VMoN<sub>2</sub> (No. 187), (11-20) facet, 5.6 Å slab
functional: DFT-HSE06
remark: doubtful: it includes the strain energy of another functional's geometry
surface energy: 2.83 J/m²

Co2Cu5 (R-3m), (11-20) surface, 6.2 Å film
functional: MEAM (force field)
surface energy: 1.60 J/m²

VBiO3 (Pnma), (100) surface, 11.2 Å film
functional: DFT-PBEsol
surface energy: 0.96 J/m²

K5H3F2 (C2/m), (010) surface, 7.7 Å film
functional: DFT-r2SCAN
surface energy: 0.37 J/m²

anti-CdI2-type CTa<sub>2</sub>, (11-20) facet, 4.6 Å slab
functional: PET-MAD-S 1.6 (machine-learned potential)
surface energy: 3.75 J/m²

ScO (No. 166), (11-20) facet, 13.1 Å slab
functional: DFT-PBEsol
surface energy: 1.17 J/m²

BaCaZn (P4/nmm), (100) surface, 9.6 Å film
functional: PET-OMAD-S (machine-learned potential)
surface energy: 0.51 J/m²

Pb<sub>5</sub>Se<sub>3</sub>Te<sub>2</sub> (No. 71), (010) facet, 9.4 Å slab
functional: DFT-r2SCAN
surface energy: 0.24 J/m²

La3Bi2Se (P-3m1), (10-10) surface, 3.9 Å film
functional: DFT-r2SCAN
surface energy: 1.15 J/m²

NiBi (Cmcm), (100) surface, 7.4 Å film
functional: PET-OMat-S (machine-learned potential)
surface energy: 0.76 J/m²

ZrIn<sub>2</sub>Al (No. 139), (100) facet, 6.2 Å slab
functional: DFT-PBEsol
surface energy: 1.44 J/m²

IrGe<sub>2</sub> (No. 225), (110) facet, 12.5 Å slab
functional: PET-OMAD-S (machine-learned potential)
surface energy: 1.10 J/m²

Zr5TiZn6 (Cmmm), (010) surface, 20.7 Å film
functional: DFT-PBEsol
surface energy: 1.91 J/m²

Y<sub>4</sub>PdZn<sub>2</sub>Al (No. 166), (10-10) facet, 5.7 Å slab
functional: DFT (LDA)
remark: doubtful: it includes the strain energy of another functional's geometry
surface energy: 1.52 J/m²

Zn<sub>3</sub>SeTe<sub>2</sub> (No. 186), (10-10) facet, 7.2 Å slab
functional: DFT-PBEsol
surface energy: 0.28 J/m²

K<sub>2</sub>CuNbSe<sub>4</sub> (No. 70), (100) facet, 4.3 Å slab
functional: r2SCAN+D3(BJ)-ATM
remark: doubtful: it includes the strain energy of another functional's geometry
surface energy: 1.03 J/m²

ScAuIn (No. 187), (11-20) facet, 4.7 Å slab
functional: DFT-PBEsol
surface energy: 1.18 J/m²

V3Mo (Cmcm), (001) surface, 6.4 Å film
functional: r2SCAN+D3(BJ)
surface energy: 3.31 J/m²

Mg3La (P63/mmc), (0001) surface, 7.9 Å film
functional: vdW-DF-C09
remark: doubtful: it includes the strain energy of another functional's geometry
surface energy: 1.00 J/m²

MgZnO<sub>2</sub> (No. 129), (100) facet, 4.5 Å slab
functional: SevenNet-0 (machine-learned potential)
surface energy: 1.97 J/m²

β-KBH<sub>4</sub>, (100) facet, 7.0 Å slab
functional: HISS
remark: doubtful: it includes the strain energy of another functional's geometry
surface energy: 0.23 J/m²

Sc<sub>6</sub>MnGa<sub>5</sub> (No. 71), (001) facet, 6.9 Å slab
functional: DFT-PBEsol
surface energy: 1.42 J/m²

SrAu<sub>2</sub>AgGe (No. 44), (010) facet, 9.0 Å slab
functional: PET-OMAD-S (machine-learned potential)
surface energy: 0.76 J/m²

HfPdCuSi<sub>2</sub> (No. 119), (100) facet, 7.5 Å slab
functional: r2SCAN+D3(BJ)-ATM+SOC
remark: doubtful: it includes the strain energy of another functional's geometry
surface energy: 2.17 J/m²